Calculated properties

gaseous Co(OAc)3⁺ (doublet, cation of: tris(acetato)cobalt) was studied in ωB97X-D3(BJ), where its distance between the central Co atom and a coordinating O atom equals 1.872 Å, its min ∠O-Co-O equals 69 degrees and its maximum O–Co–O valence angle equals 167 degrees. the gas-phase reaction CoCp(CO)2 + Si(OCH3)(OSiH3)3 → Co(CH3O)(CO)2 + Si(OSiH3)3(cyclo[CHCHCHCHCH]) (second reactant: a molecular model of a methoxy group; surface modeled: silica) was studied in ωB97X-D3(BJ), where its length of the newly formed Co–O bond in the first product equals 1.79 Å, its Co-O Mayer BO (bond formed, product 1) equals 0.81, its Hirshfeld partial charge on the Co atom of the first product equals 0.22 e, its Si-C bond length in the second product (bond formed by the reaction) equals 1.87 Å, its Mayer bond index for the Si-C bond formed in the second product equals 0.98 and its Hirshfeld charge of the reaction-site Si atom in the second product equals 0.56 e. Within ωB97X-D3(BJ), the transition state of the gas-phase ligand exchange Co(acac)2 + SiH(CH3)3 → CoH(acac) + Si(CH3)3(OC(CH3)(CHC(CH3)(O))) (quartet path; acac: acetylacetonate) is found to have a Co···O separation in the bond undergoing cleavage of 2.04 Å, a Co–O Mayer BO (bond being broken) of 0.56, a Si···H separation in the bond undergoing cleavage of 1.68 Å, a Si–H Mayer BO (bond being broken) of 0.53, a forming Co–H bond length of 1.68 Å and a MBO of the forming Co–H bond of 0.45.